- low-density amorphous InGaZnO$_4$ (5.53 g/cm³), O atom (bonded to 3 In and 1 Zn; 3.40 Å from the defect) at interstitial H (charge -1; as a hydroxyl; nearest metals Zn at 2.3 Å, In at 2.5 Å, In at 2.6 Å, In at 3.0 Å and Ga at 3.5 Å): HSE06 on r2SCAN geometries (remark: such values missed their lab check; a learned potential made the glass; metals trap two of the electrons, and in HSE06 such forms are almost never as stable as charge +1; includes a lasting rearrangement of the glass) C_Q(¹⁷O) -2.66 MHz
- amorphous oxide with a metal composition of In:Ga:Zn = 5:1:6, O atom (bonded to 1 In and 3 Zn at 1.95 to 2.13 Å), pristine structure from quench run 1: LAK on r2SCAN geometries (remark: such values missed their lab check; a learned potential made the glass) C_Q(¹⁷O) -2.88 MHz